{"compound": "N_O in low-density a-InGaZnO4 (5.24 g/cm³)", "system": "averaged over sites", "method": "HSE06 (relaxed in HSE06)", "remark": "a learned potential made the glass; not checked against measurements, and a related check on crystals missed; the RPA puts such levels lower in energy", "(+/-) defect level below the bottom of the conduction band [eV]": 1.10}